Computed values

tetragonal (P42/nmc) Hf0.5Zr0.5O2 with La on 3.12% of the cation sites and F on 1.56% of the anion sites, stress-free, one quasi-random Zr16Hf15LaO63F cell by GGA-PBEsol (remark: not checked against measurements) → one third of the trace of the optical dielectric tensor 5.33
SiH3I adsorbed on Si-terminated IrSi(011) (axes b < a < c) by rev-vdW-DF2 (remark: this method missed its lab check on binding energies; some starts fell apart, so it may be short-lived) → harmonic free energy of adsorption at 10 Pa and 200 °C 0.58 eV, harmonic free energy of adsorption at 10 Pa and 300 °C 0.81 eV, harmonic free energy of adsorption at 10 Pa and 400 °C 1.04 eV
isolated Al⁰–Ag⁰ atom pair, lowest electronic state found, relative to the separate atoms by scalar-relativistic PBE0 (remark: not checked against measurements) → energy relative to the separated atoms at R = 1.1 Å 63.01 eV, energy relative to the separated atoms at R = 1.2 Å 39.65 eV, energy relative to the separated atoms at R = 1.3 Å 25.20 eV, energy relative to the separated atoms at R = 1.4 Å 16.02 eV, energy relative to the separated atoms at R = 1.5 Å 9.958 eV, energy relative to the separated atoms at R = 1.6 Å 5.944 eV
unsupported 12-cation-layer (100) slab cleaved from ferroelectric o-Hf0.5Zr0.5O2 (Pca21), polar axis c, Hf and Zr in alternate planes, bare by one-shot HSE06 on r2SCAN+rVV10 orbitals and geometries (remark: not checked against measurements; the k-mesh can miss a band edge) → electron affinity (EA) based on the bulk conduction band edge, on the face with positive polarisation charge 2.72 eV, electron affinity E_vac − EC (bulk EC, surface with negative bound polarization charge) 3.18 eV
O3(ads) on dehydrated amorphous SiO2, 1.4 free OH per 100 Å², strained Si exposed, coverage 0.69 per nm², intact by ωB97M-V//r2SCAN+rVV10 (remark: the same calculation in r2SCAN+rVV10 missed its lab check; one small patch, and a learned potential made the glass; the surface is metastable, as it has a lower form) → adsorption energy (negative if bound) 0.12 eV
a-InGaZnO (In:Ga:Zn = 5:1:3), Ga atom (bonded to 5 O; 3.75 Å from the defect) at interstitial H (charge -1; as a hydroxyl; nearest metals Zn at 2.4 Å, In at 2.6 Å, In at 2.7 Å, In at 2.7 Å and In at 2.8 Å) by r²SCAN (remark: such values missed their lab check; a learned potential made the glass; it may ionize in a larger cell; metals trap two of the electrons, and in HSE06 such forms are almost never as stable as charge +1) → ⁷¹Ga quadrupole coupling C_Q (eQV_zz/h) -25.4 MHz, EFG tensor asymmetry 0.29
clean germanium (100) with p(2×2) buckled dimers versus amorphous SiO2 with OH groups at a density of 4.1 nm⁻², initial uptake of AsH3 with no inhibitor, precursor at 10 Pa by transition-state theory on optB88-vdW//r2SCAN+rVV10 (no better than guessing on published processes) (remark: r2SCAN+rVV10 missed its lab check on sticking probabilities; first steps on ideal surfaces, not a film's selectivity; one patch of a glass that a learned potential made; the limits are for a further step that takes 1 s or no time; the slab has a lower form; this approach missed its lab check on selectivity; uptake on bare Ge may be too low) → lower limit of the log10 uptake rate ratio (bare Ge/SiO2) at 400 °C 9.6, lower limit of the log10 uptake rate ratio (bare Ge/SiO2) at 500 °C 6.7, lower limit of the log10 uptake rate ratio (bare Ge/SiO2) at 600 °C 4.4, upper limit at 400 °C of log10(uptake rate on bare Ge / uptake rate on SiO2) 16.5, upper limit at 500 °C of log10(uptake rate on bare Ge / uptake rate on SiO2) 14.3, upper limit at 600 °C of log10(uptake rate on bare Ge / uptake rate on SiO2) 12.6
O interstitial in an Pt(111)/amorphous SiO2/Pt(111) stack, 2.0 Å from the electrode's outer plane at interface 1, 9.9×10¹³ per cm² by r²SCAN (remark: one site in one model; only its sign was checked against measurements) → electron barrier shift (positive for an increase in effective work function) 0.32 eV
the gas-phase dissociation ZrF(OH)3 → Zr(OH)3 + F by ωB97M-V//ωB97X-D3(BJ) (remark: not checked against measurements) → D_0 6.69 eV
YAG (Y3Al5O12) (Ia-3d), interstitial B by HSE → closest boron–oxygen distance, charge state +3 1.46 Å, closest boron–oxygen distance, charge state +1 1.36 Å, closest boron–oxygen distance, charge state 0 1.40 Å, closest boron–oxygen distance, charge state -1 1.35 Å
AlHI adsorbed on Al-terminated θ-CuAl2(001) by rev-vdW-DF2 → Bader net charge Q_ads -0.64 e, adsorption-induced work function change at a coverage of one adsorbate per 1.46 nm² 0.20 eV, highest unscaled harmonic adsorbate frequency ω_max 1201 cm-1
gaseous Mo(acac)2, name: bis(acetylacetonato)molybdenum by ωB97M-V//ωB97X-D3(BJ) (remark: a ground state's spin is unsure) → weight of Mo-centered 4d orbitals in the rearranged anion's excess-electron orbital 73 %, weight of O-centered 2p orbitals in the rearranged anion's excess-electron orbital 20 %, root-mean-square radius of the orbital occupied by the excess electron in the rearranged anion 1.5 Å
gaseous BH2(SiMe3) by PBE0-D3(BJ) → distance from the central B to the ligand H atom 1.199 Å, distance from the central B to the ligand Si atom 2.014 Å, q_IAO of the central B -0.24 e, q_Bader(B), central atom 0.64 e
SiH3Cl on the 2×1 Si(100) surface, each dimer half OH- and half H-terminated, with the OH ends all on one side of the row, coverage 0.85 per nm², intact by RPBE-D3//r2SCAN+rVV10 (remark: not checked against measurements) → adsorption energy (negative if bound) -0.34 eV
reaction Mo(CH2CHCH2)Cp(CO)2(g) + 6 O3(g) → Mo(s) + 10 CO2(g) + 5 H2(g) by r2SCAN+rVV10//rev-vdW-DF2 (remark: this method missed its lab check, putting depositions too far uphill) → reaction energy (electronic) -46.40 eV, ΔG_rxn (200 °C, each gas at 1 bar) -51.67 eV, ΔG_rxn (300 °C, each gas at 1 bar) -52.65 eV, ΔG_rxn (400 °C, each gas at 1 bar) -53.62 eV
zinc-blende SiGe (F-43m), P on Si's site next to interstitial F, an ordered alloy, charge 0, atom: P with 4 Ge at 2.37 to 2.45 Å and 1 F at 2.57 Å, part of the defect by HSE06 ΔSCF on r2SCAN geometries (remark: such values missed their lab check, which had only other elements; one k-point can split like atoms by about 0.3 eV) → ΔEB(P 2p) relative to P_Ge (q = +1) -0.67 eV
electron-impact fragmentation of RuH(CO)2 gas into the cation Ru(CO)2⁺ and the atomic anion H⁻ by r2SCAN-D4//ωB97X-D3(BJ) (remark: not checked against measurements) → 0 K thermochemical limit for the reaction 9.58 eV
(2×2)-O/Ru(0001) (0.25 ML, hcp hollow), surface Ru atom (bonded to 9 Ru, and to C and Al of the adsorbate; 1.1 Å below the adsorbate-free surface's top heavy atom) beside reacted AlMe3 (split into C2H6Al (on O and Ru) and CH3 (on Ru)), coverage 0.99 per nm² by r2SCAN on r2SCAN+rVV10 geometries (remark: other products may be lower) → Q_Bader of Ru (ground state) 0.03 e, final-state partial charge on Ru from Bader analysis, including the charge of the core hole -0.24 e
gas-phase dissociative ionization e⁻ + Ru(CO)4(NMe3) → Ru(CO)3(NMe3)⁺ + CO + 2 e⁻ by B2GP-PLYP-D3(BJ)//ωB97X-D3(BJ) (remark: not checked against measurements) → 0 K thermochemical limit for the reaction 8.18 eV
anatase TiO2 with 1 Ge for Ti in 16 formula units, stress-free, space group P-4m2, the ideal anatase cell's axes a ≤ b, single domain at 0 K and fixed strain by r2SCAN+rVV10 with PBEsol's Born charges and ε∞ (remark: this method missed its lab check) → average total (electronic + ionic) dielectric constant 41.7, total (electronic + ionic) dielectric constant along a 49.7, b-axis static k value 49.7, static dielectric tensor component εcc 25.8
the gas-phase reaction PtF4 → PtF3 + F by RPBE//PBE0-D3(BJ) (remark: not checked against measurements; spin-orbit coupling is treated only roughly) → ΔHr(T = 298 K) 316.6 kJ/mol
complexation equilibrium [Zn(H2O)6]²⁺ + C4H2O4²⁻ ⇌ [Zn(C4H2O4)(H2O)5] + H2O in water, ligand, in any protonation state: maleate by LC-ωPBE-D3(BJ)/SMD//B3LYP-D4 with no outer waters (remark: the same calculation in ωB97M-V/SMD missed its lab check; the method's mean absolute error on like measurements is 8.8 log units) → decadic logarithm of the complexation constant at 25 °C 10.1
surface reaction cyclo[CCCH2CHCCHCHCH2](ads) → cyclo[CCCH2CHCCCHCH2](ads) + H(ads) on Rh(211) by harmonic transition-state theory on RPBE//rev-vdW-DF2 → log₁₀ of the forward rate constant kf (s⁻¹) at 200 °C 10.7, log₁₀ of the forward rate constant kf (s⁻¹) at 300 °C 11.1, log₁₀ of the forward rate constant kf (s⁻¹) at 400 °C 11.4, log10 of the reverse reaction rate per site in s⁻¹ at unit coverages and 300 °C 7.5
a-InGaZnO (In:Ga:Zn = 4:2:3), O atom (bonded to 1 In, 1 Ga and 1 Zn; 3.17 Å from the defect) at an O vacancy (charge 0; the missing O was bonded to 1 In, 1 Ga and 1 Zn; nearest metals In at 1.4 Å, Zn at 1.9 Å, Zn at 2.7 Å, Ga at 3.1 Å and In at 3.4 Å) by LAK on r2SCAN geometries (remark: such values missed their lab check; a learned potential made the glass) → nuclear quadrupole coupling constant C_Q of ¹⁷O 4.04 MHz